DFT results

Formula  Symmetry  System  Functional  Remark  Substitution energy E_sub [eV]
Nb13 Pd3  Amm2  Hf dopant on a Nb site (HfNb) (site 5 of 7), site fraction 1/26  DFT-r2SCAN  -  0.0
Bi1 Mg2 O6 V1  Cmcm  Se dopant on an O site (Se_O) (4-fold site), site fraction 1/24  BEEF-vdW  doubtful: it includes the strain energy of another functional's geometry  4.0
Co2 Ru1 Sc3 Sn3  P-62m  In dopant on a Sn site (InSn), site fraction 1/9  DFT-PBEsol  -  0.7
S5 Te1 Ti3  P3m1  Sb dopant on a Te site (SbTe), site fraction 1/4  r²SCAN+D3(BJ)  -  0.9
Ca1 Cu3 O4  Cmmm  Sb dopant on a Ca site (SbCa), site fraction 1/4  r²SCAN+D3(BJ)  -  5.5
Ag1 Ca2 N1 Rh1  P4/mmm  Zr dopant on a Ca site (ZrCa), site fraction 1/12  DFT-r2SCAN  -  0.0
As2 C2 Hf1 Ta3  P3m1  Pb dopant on an As site (PbAs) (next to 3 Hf and 3 Ta), site fraction 1/8  r²SCAN+SOC  doubtful: it includes the strain energy of another functional's geometry  2.7
Mo3 Nb1 S2 Se6  P-6m2  I dopant on a Se site (ISe) (site 3 of 3), site fraction 1/18  HSE06+D3(BJ)  -  1.6
B2 Cu1 Rh5 Sc2  P4/mbm  Ni dopant on a Cu site (NiCu), site fraction 1/4  vdW-DF2  doubtful: it includes the strain energy of another functional's geometry  0.3
As6 Ga4 In3 P1  Cm  Si dopant on a Ga site (SiGa) (site 3 of 4), site fraction 1/12  DFT-HSE06  doubtful: it includes the strain energy of another functional's geometry  1.7
Al1 Ca1 Si1  I41md  Sb dopant on a Si site (SbSi), site fraction 1/10  optB88-vdW  doubtful: it includes the strain energy of another functional's geometry  0.1
stannite Cu2HgGeS4  -  Pt dopant on a Hg site (PtHg), site fraction 1/4  r²SCAN+rVV10  -  0.8
Cd2SSe  Pm  In substituting for Cd (site 1 of 6), 1 in 12  DFT (LDA)  doubtful: it includes the strain energy of another functional's geometry  0.7
Ba1 Co2 S3  Cmcm  Br dopant on a S site (BrS) (4-fold site), site fraction 1/12  DFT-PBEsol  -  1.5
CuZnP2O7  C2  F substituting for O (site 1 of 4), 1 in 28  BEEF-vdW  doubtful: it includes the strain energy of another functional's geometry  0.1
Ir3Ni5Si8  Cm  Pd substituting for Ir (6-fold site), 1 in 6  SevenNet-l3i5 (machine-learned potential)  -  0.4